crystal, space group, case, method, remark, formation enthalpy [eV]
Lu2TaNbO8, P2, "neutral O vacancy (site 4 of 4), 24-atom cell, from the pure elements", r2SCAN+D3(BJ), doubtful: it includes the strain energy of another functional's geometry, 6.7
In2Ga2PAs3, C2, "neutral Ga vacancy (V_Ga), supercell size: 32 atoms, reference: pure elements", r2SCAN, doubtful, 3.9
Zn7SSe6, Imm2, "neutral Zn vacancy (site 3 of 4), 28-atom cell, from the pure elements", MACE-MPA-0 (machine-learned potential), -, 2.8
Ti4RuNi3Si4, Pm, "neutral Si vacancy (V_Si) (site 4 of 4), supercell size: 24 atoms, reference: pure elements", PBEsol, -, 3.9
RuCu2Al3, P4/mmm, "neutral Ru vacancy, 24-atom cell, from the pure elements", r2SCAN, -, 2.3
SrIrRh2Ga4, R-3m, "neutral antisite Ir on the Ga sublattice (Ir_Ga) (13-fold site), supercell size: 32 atoms, reference: pure elements", HSE06, doubtful: it includes the strain energy of another functional's geometry, 2.3
TiMnGaC, P-6m2, "neutral C vacancy (V_C), supercell size: 32 atoms, reference: pure elements", PET-OMat-S (machine-learned potential), -, 2.3
Pb5SnTe6, P2/m, "neutral antisite Pb on the Te sublattice (Pb_Te) (site 4 of 4), supercell size: 24 atoms, reference: pure elements", PET-OMAD-S (machine-learned potential), -, 1.7